Simulation summary

According to PBE, ordered BaZr$_{0.5}$Ti$_{0.5}$O$_3$ in Amm2 (under biaxial strain of +1% in the (001) plane) has an electron band mass of 0.76 mₑ.
At the GFN1-xTB (tight binding) level, Ge$_7$Si$_5$ in Cm (remark: doubtful) shows an electron band mass of 0.34 mₑ.
At the revPBE+D3(BJ) level, Zn$_3$N$_2$O$_8$ in P2$_1$/c shows an electron band mass of 0.40 mₑ.
At the LDA level, a two-dimensional (2D) nanosheet of CdSn$_3$O$_4$ (uniaxial strain of +2% in the sheet plane, transverse to the shortest primitive vector) (remark: doubtful) shows an electron band mass of 2.16 mₑ.
At the r2SCAN level, Hf2N2O in C2/c (-2% biaxial strain in the (001) plane) shows an electron band mass of 0.75 mₑ.
According to WC, Ba$_2$ZrSnO$_6$ in P4/mmm (+1% [100] uniaxial strain, lateral dimensions fixed) has an electron band mass of 0.29 mₑ.
At the PBEsol level, a two-dimensional (2D) nanosheet of WSeTe (remark: doubtful) shows an electron band mass of 0.53 mₑ.
At the PBEsol level, gamma-CuBr in F$\bar{4}$3m (under biaxial strain of +1% in the (111) plane) shows an electron band mass of 0.11 mₑ. Experiment gives unstrained CuBr (zincblende, F-43m) an electron mass of 0.2 m_e.
According to PBE+D3(BJ), ordered ZrS$_{1.5}$Se$_{0.5}$ in P3m1 has an electron band mass of 0.64 mₑ.
According to PBEsol+U, ordered PbHf$_{0.5}$Zr$_{0.5}$O$_3$ in I4mm has an electron band mass of 0.32 mₑ.
At the PBE level, ordered Hf$_{0.25}$Zr$_{0.75}$S$_2$ in I$\bar{4}$2m shows an electron band mass of 0.28 mₑ.
According to AM05, a two-dimensional (2D) nanosheet of InS has an electron band mass of 0.24 mₑ.
According to mBJ, BaNCSCl in P2$_1$/m (remark: doubtful) has an electron band mass of 2.06 mₑ.
At the r2SCAN level, CaHfO$_3$ in Pm$\bar{3}$m (lattice fixed to that of CaTiO$_3$) shows an electron band mass of 0.45 mₑ.
At the rVV10 level, ordered AlSe$_{0.75}$S$_{0.25}$ in P3m1 shows an electron band mass of 0.48 mₑ.
According to LDA, ordered InGa$_{0.5}$Al$_{0.5}$O$_3$ in R3 has an electron band mass of 0.23 mₑ.